Computed values

When a vacancy of C next to interstitial H in C [Fd-3m] (charge 0, spin 3/2, about C3v symmetry, nucleus: C with 1 H at 1.12 Å and 3 C at 1.52 Å, 2.73 Å from the atom with the most spin) is calculated with HSE06 hybrid DFT (remark: a state with opposed spins is lower; not HSE06's ground state), the isotropic ¹³C hyperfine coupling a is 30.5 MHz, the axial ¹³C hyperfine coupling b (A∥ = a + 2b) is 6.54 MHz, the net spin on the atom (in its Voronoi cell) is 0.113 electrons, the net s spin on the atom (in its PAW sphere) is 0.015 electrons and the net p spin on the atom (in its PAW sphere) is 0.099 electrons.

We ran r2SCAN+rVV10 on SiMe3Cl adsorbed on hydroxylated bixbyite Y2O3(111), with 3.1 bridging OH per nm² (coverage 0.52 per nm², reacted: split into SiC3H9 (on O) and Cl (on Y), 1 Si-Cl bond opened) (remark: not checked against measurements; other products may be lower) and found that its reactive adsorption energy from the gas (negative if exothermic) is -3.09 eV.

We ran transition-state theory on r2SCAN+rVV10 on the reaction C-H* + RuO4 → C-(RuO4·H)* at a full inhibitor layer of pivalic acid (bound by tBuCOOH + OH* → C5H9O2* + H2O; 0.7 per nm²) on methyl-functionalized amorphous SiO2 (model of SiOCH) with 2.8 Si-CH3/nm² and 1.4 OH/nm² (A = 1.45 nm², P = 10 Pa) (remark: not checked against measurements; one patch of a glass that a learned potential made; the slab may have a lower form; with estimated vibrations) and found that its log10 of the net rate per site in s⁻¹, ignoring competing reactions (150 °C) is -10.3, its log10 of the net rate per site in s⁻¹, ignoring competing reactions (250 °C) is -8.3 and its log10 of the net rate per site in s⁻¹, ignoring competing reactions (350 °C) is -7.3.

When the gas-phase reaction [LaMe3]2 → 2 LaMe3 is calculated with r2SCAN-D4//PBE0-D3(BJ) (remark: not checked against measurements), the dissociation enthalpy at 298 K is 223.0 kJ/mol.

When the removal of one surface atom as GeH(g) on Si0.5Ge0.5(100), with OH on each dimer's Si and H on its Ge, on alternate sides of the row (cell area 1.23 nm²) is calculated with HSE06//r2SCAN+rVV10 (remark: not checked against measurements; an upper bound; its electronic state is in doubt; one random arrangement of the alloy), the removal energy (at the easiest site found, with any ligands taken from the surface) is 5.70 eV.

We ran RPBE//rev-vdW-DF2 on Co(0001) with adsorbed CH3CH2CH2CH2 (remark: the same calculation in rev-vdW-DF2 missed its lab check) and found that its formation energy (against CH4(g) and H2(g)) is 3.60 eV.

We ran LAK on r2SCAN geometries on an O atom (neighbours In at 2.09 Å (which has 5 O), In at 2.18 Å (5 O), In at 2.29 Å (5 O), In at 2.45 Å (7 O); 2.47 Å from the defect) at an O vacancy holding one H (charge +1; as H on metal; the missing O was bonded to 3 In; nearest metals In at 1.6 Å, In at 2.2 Å, In at 2.4 Å, In at 3.1 Å and In at 3.8 Å) in am-In2O3 (remark: such values missed their lab check; a learned potential made the glass; includes a lasting rearrangement of the glass) and found that its quadrupole coupling C_Q of ¹⁷O is 2.86 MHz and its field-gradient asymmetry η is 0.30.

We ran RPBE//rev-vdW-DF2 on Me-amd* + HCOOH* → HMe-amd* + HCOO* on the Ru(10-11) surface (HMe-amd: N,N'-dimethylacetamidine, Me-amd: N,N'-dimethylacetamidinate) and found that its activation barrier from the separately adsorbed reactants is 0.56 eV.

We ran RPBE//rev-vdW-DF2 on the dissociation of adsorbed CH2 into adsorbed CH and H on Mo(110) and found that its activation barrier from the adsorbed reactant is 0.18 eV.

We ran r2SCAN meta-GGA on a nearest-neighbor Pt(Si)–B(Si) pair in diamond cubic Si [Fd-3m] (q = +1, C3v) and found that its mean distance from B to 3 Si neighbours (for the defect's B, 64-site cell, one k-point) is 2.090 Å and its net spin moment is 0 μB.

When Si-doped polar orthorhombic ZrO2 (Pca2₁) with Si on 6.25% of cation sites ((111) layer, -2% biaxial strain, one quasi-random Zr30Si2O64 structure, lowest polarization-inversion path found with no constraint on the path, 32 formula units) is calculated with r2SCAN meta-GGA (remark: not checked against measurements; the polar phase is strongly distorted; may be too low), the switching barrier is 64.5 meV per formula unit.

We ran PBEsol on r2SCAN+rVV10 geometries on a vacuum-separated ZrO2 (100) slab containing 8 cation planes and constructed from the tetragonal structure (space group P42/nmc) (2 adsorbed H2O per face per 37 Å² surface unit cell, indices based on a 3.6 × 3.6 × 5.2 Å unit cell) (remark: not checked against measurements) and found that its energy relative to the bulk monoclinic (P21/c) phase and free H2O at 0 K is 115.1 meV per cation and its energy of the crystal that it was cut from relative to the bulk monoclinic (P21/c) phase is 78.7 meV per cation.

When the aqueous cleavage of the Si-Ge bond of Si(GeH3)F2-GeH3 (a cluster model of SiGe) by OH⁻ (3 further explicit waters, etchant at 1 mol/L, associative path) is calculated with r2SCAN-D4/SMD//B3LYP-D4 (remark: this method missed its lab check; the change with temperature is unreliable; rough, as its top isn't a saddle; ωB97M-V's barriers for Ge and SiGe are far above those from measured etch rates), the log10 of the Eyring rate per bond in s⁻¹ (80 °C, 1 mol/L of etchant) is 5.8.

When CHNH2* → CHNH* + H* on Al/Ir-terminated IrAl(110) is calculated with rev-vdW-DF2, the N-H distance in the transition state (breaking bond) is 1.32 Å, the magnitude of the transition state's imaginary frequency (rigid slab) is 1367 cm-1, the net Bader charge on the adsorbate in the transition state is -0.32 e and the zero-point correction to the forward barrier is -0.20 eV.

We ran HSE06 on r2SCAN geometries on an In atom (bonded to 6 O; 2.73 Å from the defect) at interstitial H (charge +1; as a hydroxyl; nearest metals Zn at 2.6 Å, In at 2.7 Å, In at 2.7 Å, In at 2.9 Å and Zn at 2.9 Å) in amorphous multicomponent oxide with In, Ga and Zn cations in a mole ratio of 5:1:6 (remark: such values missed their lab check, which had only other elements; a learned potential made the glass) and found that its quadrupole coupling C_Q of ¹¹⁵In is -204 MHz.

We ran HSE06 ΔSCF on r2SCAN geometries on a Ga atom (neighbours O at 1.80, 1.83, 1.85 and 1.90 Å; nearest metal Ga at 3.00 Å) in amorphous multicomponent oxide with In, Ga and Zn cations in a mole ratio of 2:2:1 (quenched, defect-free, sample ID 4) (remark: not checked against measurements; a learned potential made the glass) and found that its core-level Ga 2p binding-energy shift (relative to its element's mean in the defect-free film) is -0.07 eV.

When a Ta vacancy in a stack of monoclinic HfO2(001) between TaN(001) electrodes (site in the electrode's interface layer (interface 1), CN(N) = 4, CN(O) = 1, 7.5×10¹³ cm⁻²) is calculated with DFT (PBEsol) (remark: one site in one model; includes another atom's leaving its site; another form of the defect shifts it differently; includes a wider rearrangement of the stack; only its sign was checked against measurements), the shift of the electron barrier (positive if the effective work function rises) is -0.13 eV.

We ran r2SCAN-D4/SMD//B3LYP-D4 on the wet-etch step in which HF and H3O⁺ in water jointly break the Nb-O bond of the Nb2O5 cluster model NbO(OH)2-ONbO(OH)2 (route starting with metal binding of the new group, in 1 M pre-associated etchant with 3 extra explicit solvent waters) (remark: this method missed its lab check; the metal has fewer neighbors than in many solids, so may react far more easily than its film; the metal may hold too few waters; ωB97M-V's barriers on metals are below measured ones; forms with a further bridge, which can be much lower, were left out) and found that its Gibbs energy barrier at 25 °C (largest rise from the reactants or any minimum reached first) is 30.5 kJ/mol and its log10 of the Eyring rate per bond in s⁻¹ (25 °C, 1 mol/L of preassociated etchant) is 7.5.

When the transition state of the gas-phase abstraction NiCl2 + H → NiCl + HCl (doublet path) is calculated with ωB97X-D3(BJ), the magnitude of the imaginary frequency is 441 cm-1, the Ni-H distance (additional bond between the two reactants) is 1.43 Å, the Ni-H Mayer bond order (additional bond between the two reactants) is 0.72, the total Hirshfeld charge on the first reactant's atoms is -0.08 e and the net spin population on the first reactant's atoms is 1.07.

When the aqueous conversion of [YCl2(H2O)6]⁺ (dodecahedral, singlet) to [YCl2(H2O)4]⁺ (octahedral, singlet) (equation balanced using liquid H2O) is calculated with ωB97M-V/SMD//B3LYP-D4 with no outer waters (remark: not checked against measurements), the standard Gibbs energy change at 25 °C is 16.0 kJ/mol.

When OH-covered amorphous HfO2 (6.7 nm⁻²) at a HF coverage of 6.7 nm⁻² (cell area 1.20 nm²) is calculated with r2SCAN+rVV10 (remark: a rebuilt layer, which a real surface needn't reach; one patch of a glass that a learned potential made), the mean Bader charge (added H bonded to 1 O) is 0.64 e and the mean H-O bond length (added H bonded to 1 O) is 0.981 Å.

When O vacancy in the vicinity of the a-InGaZn4O7/a-Al2O3 interface (site with 2 Al and 2 Zn neighbors in amorphous Al2O3, 0.1 Å away from interface 1) is calculated with HSE06 hybrid DFT (remark: one site in one model; a metastable level; not converged with the cell's size; this method missed its lab check; includes rebonding), the vertical level above valence band of amorphous InGaZn4O7 (charge 0 to +1) is 1.06 eV, the relaxation energy after the vertical transition (charge 0 to +1) is 1.18 eV and the mass-weighted displacement ΔQ between the charge states (+1/0) is 13.0 amu^½ Å.

When interstitial Ir in beta-Si3N4 [P63/m] (net spin 1 μB at charge -2 and 0 μB at charge -3, in a metastable form at charge -2) is calculated with DD-r2SCAN (remark: one charge is never the lowest (negative U)), the transition level above valence band (-2/-3) is 4.50 eV and the transition level below conduction band (-2/-3) is 2.45 eV.

We ran r2SCAN meta-GGA on a Zn atom (bonded to 5 O; to 4 O without the defect; 2.40 Å from the defect) at interstitial H (charge -1; as a hydroxyl; nearest metals Zn at 2.4 Å, Zn at 2.5 Å, In at 2.6 Å, Zn at 3.0 Å and Ga at 3.4 Å) in am-InGaZnO4 (remark: such values missed their lab check; a learned potential made the glass; metals trap two of the electrons, and in HSE06 such forms are almost never as stable as charge +1) and found that its quadrupole coupling C_Q of ⁶⁷Zn is 23.3 MHz and its field-gradient asymmetry η is 0.88.

When the reaction Al(HCOO)2* + F* → Al vacancy + AlF(HCOO)2(g) at a top Al atom (originally bonded to 4 F and 2 O) on amorphous AlOF (a-AlOF) (after surface restructuring, in a cell of 1.39 nm²) is calculated with r2SCAN+rVV10 (remark: not checked against measurements; a state may be metastable; one site of one small amorphous model), the desorption energy of the etch product is 6.11 eV.

When Zr on Ag's site in Ag [Fm-3m] is calculated with r2SCAN meta-GGA (remark: the same calculation in PBEsol missed its lab check), the relaxation volume is 4.6 Å³, the slope of the formation energy with tensile biaxial strain in the (111) plane is -32 meV/% and the slope of the formation energy with tensile strain under uniaxial stress along [100] is -4 meV/%.

When RuO4 adsorbed on AlN(0001), with NH2 on three in four of the top Al atoms and NH3 on the rest (1.00 nm² cell, gas at 10 Pa) is calculated with transition-state theory on optB88-vdW//r2SCAN+rVV10 (remark: not checked against measurements; the polar slab has an unscreened field), the log10 of the equilibrium fractional coverage by the intact molecule, ignoring reactions (250 °C) is -6.7.

When the gas-phase ion-pair formation e⁻ + OsBr3 → OsBr2⁺ + Br⁻ + e⁻ is calculated with PBE0-D3(BJ)//ωB97X-D3(BJ) (remark: not checked against measurements), the thermochemical threshold energy at 0 K is 8.28 eV.

We ran B2GP-PLYP-D3(BJ)//ωB97X-D3(BJ) on gaseous Co(allyl)(CO) (name: (allyl)(carbonyl)cobalt) (remark: not checked against measurements) and found that its vertical ionization energy is 7.22 eV and its adiabatic ionization energy is 7.09 eV.

We ran r2SCAN+rVV10 on Ge-substituted rutile TiO2 (4 Ge_Ti per 8-f.u. cell) (one quasirandom arrangement, vanishing stress tensor, sp. gr. Cm, ideal rutile crystal axes labeled so that a ≤ b) (remark: not checked against measurements; the cell is polar, so this may be a frozen ferroelectric's response; undoped rutile TiO2 comes out much too soft; includes local shifts around the defects) and found that its ionic polarization from formal charges is 3.3 μC/cm².

When antiparallel bilayer SnS2 sliding from AbC AcB to AbC BaC stacking (vertical pressure Pz = 8 GPa, site labels in bottom-up order, uppercase anions) is calculated with DFT-LDA (remark: not checked against measurements), the energy of a shear domain wall (Frenkel-Kontorova model) is 1.693 eV/nm, the energy of a tensile domain wall (Frenkel-Kontorova model) is 2.746 eV/nm and the width of a tensile domain wall (Frenkel-Kontorova model) is 2.49 nm.

We ran ωB97M-V//r2SCAN+rVV10 on the reaction NH3(g) → NH2* + H* (dissociative adsorption; NH2 goes to the Ga atom and H to the N atom) at two bonded surface atoms (bare Ga and bare N) on clean (10-10) face of GaN in which one aluminum atom occupies the nearest like surface site sharing no bond with the reaction site (surface supercell of 1.32 nm²) (remark: not checked against measurements; the adsorbed state is at another site) and found that its adsorption energy before reaction (negative if bound) is -1.94 eV.